Calculations on Ag$_{4}$Cd$_{8}$Pb (I4/mmm) with r2SCAN yield a total magnetic moment per atom of 0.00 μ_B/atom.
With HSE06, we obtain for calcium metaniobate (CaNb$_{2}$O$_{6}$) (Pmma) a total magnetic moment per atom of 0.00 μ_B/atom.
With HSEsol, we obtain for MgCd15Zn16Se32 (I-4m2) a total magnetic moment per atom of 0.00 μ_B/atom.
Calculations on Co2PdS4 (Fd-3m) with r2SCAN yield a total magnetic moment per atom of 0.00 μ_B/atom.
With r²SCAN+U, we obtain for Sr$_{7}$Cu$_{8}$SnO$_{16}$ (Cm) a total magnetic moment per atom of 0.06 μ_B/atom.
Calculations on Ba4PtO6 (R-3c) with r²SCAN+rVV10 yield a total magnetic moment per atom of 0.00 μ_B/atom.
Calculations on Mg16Nb31SbO96 (P1) with r2SCAN yield a total magnetic moment per atom of 0.00 μ_B/atom.
With r²SCAN+rVV10, we obtain for CuHg2AlS4 (I-4) a total magnetic moment per atom of 0.00 μ_B/atom.
With r²SCAN+rVV10, we obtain for TiSnO4 (Cmmm) a total magnetic moment per atom of 0.00 μ_B/atom.
With r2SCAN, we obtain for Y$_{3}$GaS$_{6}$ (Cmc2$_{1}$) a total magnetic moment per atom of 0.00 μ_B/atom.
Calculations on Ba$_{11}$Sr$_{4}$LaO$_{16}$ (I4/mmm) with r²SCAN0 yield a total magnetic moment per atom of 0.00 μ_B/atom.
Calculations on CaSb$_{2}$F$_{8}$ (C2/m) with r²SCAN+rVV10 yield a total magnetic moment per atom of 0.00 μ_B/atom.
Calculations on ordered W$_{0.5}$Mo$_{0.5}$O$_{2}$ (Cmmm) with r²SCAN+U yield a total magnetic moment per atom of 0.67 μ_B/atom.
With r²SCAN+rVV10, we obtain for La3AuN (Pnma) a total magnetic moment per atom of 0.00 μ_B/atom.
With r2SCAN, we obtain for Ti$_{5}$N$_{4}$ (R$\bar{3}$m) (remark: the magnetic order is undecided) a total magnetic moment per atom of 0.00 μ_B/atom.
With r²SCAN+rVV10, we obtain for ZnGaON (Pca2$_{1}$) a total magnetic moment per atom of 0.00 μ_B/atom.